amorphous InGaZnO4 of low density (5.24 g/cm³), Ga atom (with a share of the trapped electrons; neighbours O at 1.84, 2.00 and 2.08 Å; nearest metal Zn at 2.75 Å; 1.44 Å from the defect) at an O vacancy (charge 0; the missing O was bonded to 1 Ga and 2 Zn; nearest metals Ga at 1.4 Å, Zn at 1.6 Å, Zn at 2.4 Å, Zn at 3.2 Å and In at 3.5 Å)
functional: HSE06 on r2SCAN geometries
remark: such values missed their lab check; a learned potential made the glass
quadrupole coupling C_Q of ⁷¹Ga: -30.7 MHz
field-gradient asymmetry η: 0.67